First-principles data

Within G0W0@ωB97X-D3(BJ)//ωB97X-D3(BJ), gaseous SnMe3(CH2SiMe3) (name: trimethyl(trimethylsilylmethyl)tin) (remark: not checked against measurements) is found to have a binding energy of occupied level 8 (counted from the highest, with levels of like energy grouped) of 14.4 eV, a binding energy of occupied level 9 (counted from the highest, with levels of like energy grouped) of 14.9 eV, a binding energy of occupied level 10 (counted from the highest, with levels of like energy grouped) of 15.4 eV, a binding energy of occupied level 11 (counted from the highest, with levels of like energy grouped) of 21.2 eV, a binding energy of occupied level 12 (counted from the highest, with levels of like energy grouped) of 21.8 eV and a binding energy of occupied level 13 (counted from the highest, with levels of like energy grouped) of 22.3 eV.
gaseous AlMe2(NHMe) (name: dimethyl(methylamido)aluminium) was studied in G0W0@ωB97X-D3(BJ)//ωB97X-D3(BJ) (remark: not checked against measurements), where its binding energy of occupied level 8 (counted from the highest, with levels of like energy grouped) equals 16.1 eV, its binding energy of occupied level 9 (counted from the highest, with levels of like energy grouped) equals 21.3 eV, its binding energy of occupied level 10 (counted from the highest, with levels of like energy grouped) equals 21.8 eV and its binding energy of occupied level 11 (counted from the highest, with levels of like energy grouped) equals 26.6 eV.
Within G0W0@ωB97X-D3(BJ)//ωB97X-D3(BJ), gaseous ZnMe(NSi2H6) (name: (disilylamido)(methyl)zinc) (remark: not checked against measurements) is found to have a binding energy of occupied level 8 (counted from the highest, with levels of like energy grouped) of 13.8 eV, a binding energy of occupied level 9 (counted from the highest, with levels of like energy grouped) of 14.0 eV, a binding energy of occupied level 10 (counted from the highest, with levels of like energy grouped) of 16.4 eV, a binding energy of occupied level 11 (counted from the highest, with levels of like energy grouped) of 17.2 eV, a binding energy of occupied level 12 (counted from the highest, with levels of like energy grouped) of 17.3 eV and a binding energy of occupied level 13 (counted from the highest, with levels of like energy grouped) of 17.6 eV.
gaseous SnCl3(OSiMe3) (name: trichloro(trimethylsiloxo)tin) was studied in G0W0@ωB97X-D3(BJ)//ωB97X-D3(BJ) (remark: not checked against measurements), where its binding energy of occupied level 8 (counted from the highest, with levels of like energy grouped) equals 14.4 eV, its binding energy of occupied level 9 (counted from the highest, with levels of like energy grouped) equals 14.7 eV, its binding energy of occupied level 10 (counted from the highest, with levels of like energy grouped) equals 14.9 eV, its binding energy of occupied level 11 (counted from the highest, with levels of like energy grouped) equals 16.1 eV, its binding energy of occupied level 12 (counted from the highest, with levels of like energy grouped) equals 17.8 eV and its binding energy of occupied level 13 (counted from the highest, with levels of like energy grouped) equals 22.3 eV.